At the r2SCAN ΔSCF on r2SCAN+rVV10 geometries level, a surface O atom (bonded to H and Hf, and to B of the adsorbate; 0.1 Å above the adsorbate-free surface's top heavy atom) beside intact adsorbed BMe3 on hydroxyl-covered monoclinic HfO2(-111) with OH densities of 2.3 nm⁻² (terminal) and 2.3 nm⁻² (bridging) (areal coverage of 0.76 per square nanometer) (remark: its lab check passed, but had no case like this) shows a BE(O 1s) relative to E_vac of the surface prior to adsorption (single-line experimental calibration) of 536.82 eV, a ΔBE(O 1s) vs. the substrate peak of 1.62 eV, an initial-state part of BE(O 1s) − BE(substrate O 1s) of 0.56 eV and a core-hole screening contribution to the O 1s BE shift relative to the substrate signal of 1.06 eV. At the r2SCAN level, Hf at the coincidence interface of Cu(111) with N-terminated WC-type TaN(0001) (most stable site, one solute atom per 0.66 nm², matched at 4:3 surface cells, rotated by 30°, TaN strained by -0.6% and -0.6%) (remark: an idealized interface, with no sites tried inside the TaN; the two sides sheared, so it depends on the coverage) shows a distance from the Hf solute to the nearest N atom of 2.06 Å, a distance from the Hf solute to the nearest Cu atom of 2.59 Å, a Bader charge of the Hf solute of 1.98 e and a hafnium solute atomic volume from Voronoi analysis of 11.4 Å^3. According to rev-vdW-DF2, the transition state for O diffusion into Pt(111) (O overlayer of areal density 14.8 nm⁻² (7 atoms per cell), most weakly held atom between its optimal sites on the surface and no more than 2.15 Å beneath it, remainder left adsorbed) (remark: the saddle leads to a state with a displaced host atom) has an O vibrational frequency (lower of two transverse modes, frozen lattice) of 430 cm-1 and a vibrational wavenumber of O in the frozen host (upper of two modes normal to the path) of 574 cm-1. At the CCSD(T)//ωB97X-D3(BJ) level, the gas-phase dissociative electron attachment e⁻ + Si(OH)2(OEt)2 → Si(OH)2(OEt)⁻ + OEt (remark: not checked against measurements; a structure keeps a stray imaginary mode) shows a 0 K thermochemical threshold energy of 4.00 eV. According to RPBE//rev-vdW-DF2, CO adsorbed on Al/Ni-terminated NiAl(110) precovered with 4.3 Al(CH3) per nm² (0.94 nm² cell) (remark: the same calculation in rev-vdW-DF2 missed its lab check on clean surfaces) has an adsorption energy E_ads (negative = bound) of -0.89 eV and a shift in adsorption energy vs. the clean surface (positive if weaker) of 0.03 eV. According to LAK on r2SCAN geometries, an O atom (bonded to 2 In and 2 Zn; 3.16 Å from the defect) at interstitial H (charge -1; as H on metal; nearest metals Zn at 1.6 Å, Zn at 1.7 Å, In at 2.9 Å, In at 3.3 Å and Zn at 3.6 Å) in amorphous indium-zinc oxide (2:1 In:Zn) (remark: such values missed their lab check; a learned potential made the glass; usually not the lowest form at this charge; includes a lasting rearrangement of the glass; the sign means little, as η is near 1) has a nuclear quadrupole coupling constant C_Q of ¹⁷O of -2.88 MHz. According to PBEsol + harmonic transition-state theory on rescaled r2SCAN geometries and vibrations, Cl_i diffusion in niobium diboride (P6/mmm) (fastest diffusion direction [001], 1 bar Cl2, dilute limit assumed, compound formation neglected) (remark: not checked against measurements; the real crystal is probably full of vacancies, unlike this ideal one; the small cell strains the interstitial, raising its energy; the small cell strains the saddle, raising its energy) has a log₁₀ of the permeability Φ (atoms m⁻¹ s⁻¹) at 100 °C of -142.8, a log₁₀ of the permeability Φ (atoms m⁻¹ s⁻¹) at 400 °C of -71.6 and a log₁₀ of the permeability Φ (atoms m⁻¹ s⁻¹) at 800 °C of -38.5. At the r2SCAN+rVV10 level, a loss peak (mostly the symmetric N-H stretch of hydrogen-bonded NH2 bonded to Si) in the infrared difference spectrum (after less before, reacting groups only, field normal to the surface, 20 cm-1 line width) of the step N-H* + HfCl4 → N-HfCl3* + HCl on β-Si3N4(10-10) with 4.5 NH2 and 4.5 NH per nm² (1.3 nm² cell) (remark: not checked against measurements; the product may have lower forms) shows an equivalent single-line IR intensity of the bleach (peak-height basis, per cell) of 14 km/mol. At the r2SCAN level, gadolinium- and silicon-doped Pca2_1 Hf0.5Zr0.5O2 with the two dopants on 12.5% and 6.25% of the cation sites respectively and 3.12% of the O sites vacant for charge compensation (fully relaxed, single Hf13Zr13Gd4Si2O62 SQS) (remark: not checked against measurements; a more distorted form of the stress-free polar phase is lower) shows an arithmetic mean of the Voigt and Reuss bulk moduli of 172 GPa and a shear modulus G (VRH) of 83 GPa. According to PBEsol ΔSCF on r2SCAN+rVV10 geometries, a surface Ti atom (bonded to 5 O, and to O of the adsorbate; 0.9 Å below the adsorbate-free surface's top heavy atom; one of 2 alike) beside intact adsorbed Mo(CO)6 on bare anatase TiO2(101) (coverage 0.86 per nm²) (remark: its lab check passed, but had no case like this; less sure, as electrons probably drifted into a level that the hole pulls down; less sure for a transition metal in a compound) has a ΔBE(Ti 2p3/2) vs. the substrate peak of -0.11 eV. At the ωB97M-V/SMD//B3LYP-D4 level, the first transition state in the aqueous cleavage of the Ga-O bond of [Ga(OH)3-OSi(OH)3]⁻ (a cluster model of a silicate of Ga) by H2O2 (keeping its O-O bond) (3 further explicit waters, etchant at 1 mol/L, a path on which the metal first binds the new group; at this point: Ga-O forms and H transfer) shows a Wiberg index of the developing Ga···O bond of 0.28. At the rev-vdW-DF2 level, atomic H adsorbed on Al-terminated RuAl(100) precovered with 11.2 CO per nm² (1.07 nm² cell) (remark: an adsorbed state may be short-lived) shows a q_Bader(ads) of -0.37 e, a work-function difference between the surface with and without the adsorbate of -0.02 eV and a maximum harmonic vibrational wavenumber of the adsorbate of 1669 cm-1. According to PBEsol, an ordered alloy with Cr on 1 of 16 Cu sites in Cu (Fm-3m) (neutral Cu15Cr cell of symmetry Im-3m, in tension along [110], other stresses relaxed) has a true stress σ at a tensile strain of 8.8% of 5.28 GPa and a true stress σ at a tensile strain of 10% of 4.66 GPa. At the PBE0-D3(BJ) on r2SCAN+rVV10 geometries level, the reaction Al-O + NH3 → Al-NH2 + H-O of one molecule with one Al-O bond in amorphous Al3O3N (at one 1.77 Å bond picked as typical, with the attacked Al bonded to 3 O and 1 N, and the leaving O to 3 Al at angles of 112° and 114° to the bond) (remark: not checked against measurements; a learned potential made the glass; other bonds change too; the search is unsure in glasses with a metal) shows a ΔE(free molecule + empty glass → pre-reaction complex) of 0.57 eV. According to LAK on r2SCAN geometries, a Ga atom (bonded to 4 O; 3.50 Å from the defect) at an O vacancy holding two H (charge 0; as two H on metals; the missing O was bonded to 2 Ga and 1 Zn; nearest metals Ga at 1.8 Å, Ga at 2.4 Å, Zn at 2.6 Å, Ga at 3.0 Å and Ga at 3.6 Å) in amorphous multicomponent oxide with In, Ga and Zn cations in a mole ratio of 1:4:1 (remark: such values missed their lab check; a learned potential made the glass; includes a lasting rearrangement of the glass) has a nuclear quadrupole coupling constant C_Q of ⁷¹Ga of 9.2 MHz. At the transition-state theory on r2SCAN+rVV10 level, one Ar atom in vitreous WO3 (at the bottleneck of one simulation cell, centered 3.4 Å from the nearest atom of the unperturbed glass, shortest guest–host contact Ar···O 3.40 Å) (remark: not checked against measurements; a learned potential made the glass; its cells are open ones, with large voids; one of the path's saddles is unconfirmed, so the barrier may be too low; uncertain by an order of magnitude or more; a real film may be far more permeable) shows a log10 of that cell's dilute-gas permeability in mol/(m s Pa) at 200 °C of -11.5 and a log10 of that cell's dilute-gas permeability in mol/(m s Pa) at 400 °C of -11.8. According to TASK on r2SCAN geometries, the coherent twin boundary on (111) in CdSe (F-43m) (a rotation twin, repeated every 36 Å) (remark: not checked against measurements) has a computed bandgap of the fault-free crystal of 2.027 eV. At the ωB97X-D3(BJ) level, the homogeneous gas reaction RuCl4 + SiCl2 → Ru(SiCl3)Cl3 (bond insertion) shows a Hirshfeld charge at the Ru center of the product of 0.36 e and a Hirshfeld charge at the Si center of the product of 0.20 e. According to RPBE//rev-vdW-DF2, the SiCl3F* → SiCl2F* + Cl* elementary reaction on Si-terminated ZrSi2 ((021) facet, axes c < a < b) (remark: not checked against measurements) has a ΔE_rxn (species adsorbed separately) of -1.06 eV. At the harmonic transition-state theory on RPBE//rev-vdW-DF2 level, the reaction Ru(dmbd)(CO)3* → Ru(CO)3* + dmbd* on Ru(10-15) precovered with 5.9 O per nm² (1.69 nm² cell, dmbd: 2,3-dimethylbutadiene) (remark: the layer rearranges into a higher form than its reference, and a lower one may exist; the search may have missed a lower arrangement of the layer; a lower path, on which other bonds change too, may exist; DFT didn't follow the whole path; may be too fast, as any rise to the separated fragments isn't counted) shows a log10(k_f/s⁻¹) at 200 °C of 5.8, a log10(k_f/s⁻¹) at 300 °C of 7.4, a log10(k_f/s⁻¹) at 400 °C of 8.6 and a log10 γ (reaction probability per gas-phase collision with the surface, no blocking by the layer, 300 °C) of -12.1. At the HSE06 ΔSCF on r2SCAN+rVV10 geometries level, an N atom (in C2H8NSi; bonded to 2 C and Si, and to Al of the surface) of reacted SiH3(NMe2) (split into C2H8NSi (on Al and N) and H (on Al)) on bare AlN(10-10) (coverage 1.08 per nm²) (remark: not checked against measurements; other products may be lower) shows a core-level N 1s binding-energy shift (relative to N bonded to 2 C and Si in gaseous SiH3(NMe2)) of 0.51 eV. At the PBE0-D3(BJ)//ωB97X-D3(BJ) level, gaseous SnH2(CO) (name: carbonyldihydridotin) (remark: not checked against measurements; another form is lower in this method) shows an AEA to a weakly bound anionic complex of fragments of 0.79 eV and a vertical detachment energy (VDE) of the anion as a loosely bound fragment complex of 1.30 eV. According to G0W0@ωB97X-D3(BJ)//ωB97X-D3(BJ), gaseous CoS (name: cobalt monosulfide) (remark: not checked against measurements) has a binding energy of occupied level 7 counted down from the HOMO, degenerate levels counted once of 10.7 eV, a binding energy of occupied level 8 counted down from the HOMO, degenerate levels counted once of 11.5 eV, a binding energy of occupied level 9 counted down from the HOMO, degenerate levels counted once of 12.0 eV, a binding energy of occupied level 10 counted down from the HOMO, degenerate levels counted once of 12.1 eV, a binding energy of occupied level 11 counted down from the HOMO, degenerate levels counted once of 12.4 eV and a binding energy of occupied level 12 counted down from the HOMO, degenerate levels counted once of 19.4 eV. According to r2SCAN ΔSCF on r2SCAN+rVV10 geometries, an O atom (in C4H9O; bonded to C, and to Si of the surface) of reacted tBuOH (split into C4H9O (on Si) and H (on Ge)) on (100)-oriented Si0.5Ge0.5 in the 2×1 dimer reconstruction with one chemisorbed H at every dimer atom (areal coverage of 0.82 per square nanometer) (remark: not checked against measurements; one random arrangement of the alloy; other products may be lower) has a core-level O 1s binding-energy shift (relative to O bonded to H and C in gaseous tBuOH) of -2.15 eV, an initial-state part of the O 1s shift (relative to O bonded to H and C in gaseous tBuOH) of 0.49 eV and a final-state (screening) part of the O 1s shift (relative to O bonded to H and C in gaseous tBuOH) of -2.64 eV. According to TASK on r2SCAN geometries, c-Si (Fd-3m) at a substitutional O doping level of 3.9×10²⁰ cm⁻³ (atomic fraction 0.781%) (periodic neutral dopants on C_2v sites, pristine r2SCAN cell, no SOC) (remark: not checked against measurements) has a shift caused by doping in the lowest of the levels split from the top of the valence band of -0.076 eV, a SW of the lowest VBM sublevel of 58 %, a ΔE on doping of the 2nd-lowest split VBM level of 0.018 eV and a spectral weight in the next-to-lowest level arising from valence band edge splitting of 32 %. At the B3LYP-D4/C-PCM level, the aqueous cleavage of the Si-N bond of Si(SiH3)2(NH2)-NHSiH3 (a cluster model of silicon-rich nitride) by water (associative reaction in pure water with 3 more waters included explicitly) (remark: this method missed its lab check; ωB97M-V's Si-N barriers are far below those from measured etch rates) shows a G(top) − G(bottom) at 25 °C for the two points that set the ωB97M-V barrier of 71.3 kJ mol⁻¹. According to harmonic transition-state theory on r2SCAN+rVV10//rev-vdW-DF2, the reaction Ti(CH3)Cl3* → TiCl3* + CH3* on Al-terminated γ-TiAl(110) precovered with 3.7 CH3CH(CH2)CH3 per nm² (cell cross-section 1.37 nm^2) (remark: the same calculation in rev-vdW-DF2 missed its lab check on clean surfaces' barriers; the layer rearranges into a higher form than its reference, and a lower one may exist; the saddle has no imaginary mode on a rigid slab; may include a further rebuilding of the surface; the slab's lower magnetic state isn't used; may be too fast, as any rise to the separated fragments isn't counted) has a log10(k_f/s⁻¹) at 200 °C of 5.6, a log10(k_f/s⁻¹) at 300 °C of 7.0 and a log10(k_f/s⁻¹) at 400 °C of 8.0. According to HSE06-D3(BJ)//r2SCAN+rVV10, the etch step SF6(g) → 2 F (each on 1 In) + SF4 (near the surface, with no covalent bond to it) (SF6 breaking its S-F bond) on bare InP(110) (1.47 nm² cell) (remark: not checked against measurements) has an energy of adsorption before the reaction step (negative if bound) of -0.29 eV. At the PBEsol on r2SCAN+rVV10 geometries level, a freestanding (001)-oriented monoclinic Hf0.5Zr0.5O2 (P21/c) thin film with a thickness of 6 cation layers (Hf and Zr in alternate planes, 2×1 cell, bare, doped with 1 Ce for Hf per 53 Å² cell, dopants in the middle layers) (remark: not checked against measurements; its sign can depend on which middle layer the dopants took) shows a change in the vacuum-level step ΔE_vac due to doping (high-E_vac minus low-E_vac surface, labeled before doping) of 0.01 eV. At the harmonic transition-state theory on r2SCAN+rVV10//rev-vdW-DF2 level, the reaction Ni(CH3N(CH3)CH2C(CH3)O)(dmap)* → Ni(dmap)* + CH3N(CH3)CH2C(CH3)O* on Al-terminated Ni2Al3(10-11) (dmap: 1-dimethylamino-2-propoxide) (remark: the same calculation in rev-vdW-DF2 missed its lab check on barriers) shows a log10 of the backward rate constant in site⁻¹ s⁻¹ at 300 °C and unit coverages of -3.7. According to r2SCAN, C at the O position complexed with a Li interstitial defect in α-quartz silicon(IV) oxide (P3_221) (most stable geometry for each charge state) (remark: the supercell may bias an open shell's anisotropy; not checked against measurements) has a dE_f/dε for biaxial strain in the (001) plane, tension positive, q = 0 of -53 meV/%, a lowest slope of formation energy vs. tensile strain among defect orientations, uniaxial stress along [100], charge 0 of -50 meV/% and a strain derivative of the defect formation energy for uniaxial stress along [100] (tensile strain positive), charge state 0, maximum over defect orientations of -5 meV/%. According to RPBE on rescaled rev-vdW-DF2 geometries, Sb_Si in C54-TiSi2(131) (Si/Ti termination, site depth 2.8 Å) (cell edges a₀ < b₀ < c₀) (remark: the same calculation in rev-vdW-DF2 missed its lab check on pure metals) has a substitution energy E_sub with SbH3 gas minus 3/2 H2 as the Sb reservoir and solid Si as the Si reservoir of 0.20 eV and an energy of segregation from the corresponding site 4.6 Å deep to this site (negative if favorable) of 0.07 eV.